DFT results

With HSE (33% exact exchange) defect energies in mass action, we obtain for CuI doped to 10^16 cm⁻³ with lithium and grown at 225 °C with the anion chemical potential a fraction 0.7 of the way from the anion-poor to the anion-rich limit (remark: an upper limit) a log10 of the compensating charge density in cm⁻³ of 12.
With PBE, we obtain for Co Σ5(310) with B a mean solute segregation energy of -1.50 eV per solute, a solute embrittlement potency (EP) of -0.600 eV per solute, a segregation energy for the most loosely bound solute of -1.50 eV and an expansion normal to the grain boundary of 0.374 angstrom.
With GGA-PBE, we obtain for the (10-10) facet of Ba-Ni compound BaNi (No. 194) (spin-unpolarized) a vacuum work function of 2.00 eV.
Calculations on Al4O4Si (No. 36) with r²SCAN yield a formation energy from the elements of -2.26 eV/atom.